When tetragonal Cd2PtAg (space group No. 123) is calculated with DFT (PBEsol), the DOS within ~0.2 eV of EF is 0.325 states/eV per atom, the stiffness matrix element C11 is 213.0 GPa, the stiffness matrix element C12 is 54.58 GPa, the stiffness matrix element C13 is 117.9 GPa, the stiffness matrix element C33 is 174.6 GPa and the stiffness matrix element C44 is 57.71 GPa.

We ran DFT (PBEsol) on BaAuZnGa2 (space group I-4m2) and found that its lowest q = 0 optical phonon frequency ν_opt (minus sign if imaginary) is 23.78 cm^-1.

We ran TASK on rhombohedral KNaO6At2 (space group No. 146) and found that its hole effective mass (harmonic mean over directions) is 0.358 m₀.

We ran PET-OMAD-S (machine-learned potential) on cubic Sc6Sn2O (space group No. 225) and found that its B0 is 82 GPa.

When rhombohedral Al5AsSb4 (space group No. 160) is calculated with hybrid DFT (HSE06), the average volume per atom is 28 Å³/atom.

We ran DFT (r2SCAN) on tetragonal HfZr3Cu2 (space group No. 99) and found that its ρ_calc is 8.386 g cm⁻³, its average nearest-neighbor distance is 2.838 Å, its lattice constant a is 3.201 Å, its unit-cell edge length c is 11.19 Å and its average of the 12 shortest interatomic distances from the Cu site is 2.966 Å.

When rhombohedral AgCl3 (space group No. 166) is calculated with vdW-DF-cx (remark: doubtful: it relaxed to a cell whose proportions differ from the given one's by over 8%; without LO-TO splitting), the maximum zone-center phonon frequency (no LO-TO splitting) is 266 cm^-1.

When cubic TaNiSi (space group No. 216) is calculated with hybrid DFT (HSE06), the average volume per atom is 15 Å³/atom.